First-principles data

Ti2CN [P3m1, No. 156] was studied in DFT (r2SCAN), where its DOS near EF (about ±0.4 eV) equals 0.333 states/eV per atom and its energy relative to the P-3m1 ordering with 33% unlike pairs equals 3.926 meV per atom.
Within rev-vdW-DF2, Sn5S7 [P-3m1, No. 164] (-1.6% isotropic strain within the (0001) plane) is found to have a DOS near EF (about ±0.4 eV) of 0.420 states/eV per atom and a mean biaxial stress (tension positive) of -1.478 GPa.